clean TiN(100) surface, HfCl4 adsorbed on a full inhibitor layer of bis(dimethylamino)dimethylsilane (bound by SiMe2(NMe2)2 → SiC4H12N* + C2H6N*; 1.1 per nm²), 1.78 nm² cell; optB88-vdW//r2SCAN+rVV10 (remark: not checked against measurements; its electronic state is in doubt); non-dissociative adsorption energy (negative if bound) -2.73 eV
XeF2 adsorbed on a free monolayer of MoS2, with one top S in 16 missing, coverage 0.72 per nm², intact; r2SCAN+rVV10 (remark: at best metastable, as a reacted form is lower in r2SCAN+rVV10); deformation energy of the substrate 0.00 eV; deformation energy of the adsorbate 0.00 eV; interaction term of the adsorption energy, with adsorbate and surface in their deformed geometries -0.33 eV; nonlocal correlation contribution to the adsorption energy (dispersion) -0.23 eV; change in zero-point energy upon adsorption 0.01 eV; maximum adsorbate vibrational wavenumber (harmonic approximation) 534 cm-1
LuPd3 (space group Pm-3m), r2SCAN structure; GGA-PBEsol; G/A (ballistic) across (001) 0.556 ×10¹⁵ S/m²; G/A (ballistic) across (110) 0.609 ×10¹⁵ S/m²; G/A (ballistic) across (111) 0.643 ×10¹⁵ S/m²
SiMe3(OH) adsorbed on bare C54-TiSi2(001), coverage 0.64 per nm², intact; r2SCAN+rVV10 (remark: the thin slab distorts; the surface is metastable, as it has a lower form); deformation energy of the substrate 0.07 eV; deformation energy of the adsorbate 0.07 eV; interaction term of the adsorption energy, with adsorbate and surface in their deformed geometries -1.47 eV; nonlocal correlation contribution to the adsorption energy (dispersion) -0.35 eV
gas-phase dissociative ionization e⁻ + WOF4(NHMe2) → WOF3(NHMe2) + F⁺ + 2 e⁻; ωB97M-V//ωB97X-D3(BJ) (remark: not checked against measurements); thermodynamic energy threshold E_thr at 0 K 22.31 eV
H/Si(001)-(2×1), H-covered everywhere but the reaction site, reaction B2H6(g) → BH3* + BH3(g) (dissociative adsorption; one BH3 stays on the C atom) at the two atoms of one dimer (bare Si and bare C), 2.36 nm² cell; r2SCAN+rVV10 (remark: this method missed its lab check on barriers; the saddle covers only part of the step); barrier height referenced to the adsorbed state 0.10 eV; TS energy vs. separated reactants -0.14 eV; maximum uphill energy along the full pathway through desorption, from any state to any later one 0.60 eV
N2O adsorbed on Si(100)-(2×1), with one NH2 and one H on each dimer, and every NH2 on the same side of the row, coverage 0.85 per nm², intact; ωB97M-V//r2SCAN+rVV10 (remark: not checked against measurements; at best metastable, as a reacted form is lower in r2SCAN+rVV10); adsorption energy (negative if bound) -0.23 eV
N2 on Ni-terminated δ-Ni2Si(100), axes b < a < c; optB88-vdW//rev-vdW-DF2 (remark: the same calculation in rev-vdW-DF2 missed its lab check on binding energies); ΔG of adsorption at 200 °C and a pressure of 10 Pa, harmonic adsorbate model 0.20 eV; ΔG of adsorption at 300 °C and a pressure of 10 Pa, harmonic adsorbate model 0.41 eV; ΔG of adsorption at 400 °C and a pressure of 10 Pa, harmonic adsorbate model 0.63 eV